Crystal; Symmetry; Method; Result
monoclinic Sr₃NiGa₃; No. 12; r²SCAN; V/N 27 Å^3/atom
monoclinic C₁₄H₁₂N₂O₆Zn; No. 15; HSE06; "computed direct gap Eg^dir 3.14 eV; bandgap calculated with spin–orbit coupling (SOC) 3.13 eV"